- CuAl2 (space group I4/mcm), (001) facet, C16 structure, 16.8 Å slab, relaxed in the 1×1 cell, cut between atomic planes 1.20 Å apart, with Cu outermost on one side and Al on the other, on the side cut with Al outermost, for the Cu atom 0.94 Å below the outermost atom: r²SCAN minimum Cu-Cu distance 2.446 angstrom